According to r²SCAN, Cs3NaZn2H8 in P-3m1 has a nearest neighbours (Zn–H) of 1.62 Å, a nearest neighbours (Na–H) of 2.40 Å and a nearest neighbours (Cs–H) of 3.03 Å.